KGdSe2O8 (space group P-3m1, #164) by r2SCAN shifted to the HSE06 gap => refractive index at 589 nm (E ⊥ c) 1.63, n (E ∥ c, λ = 589 nm) 1.67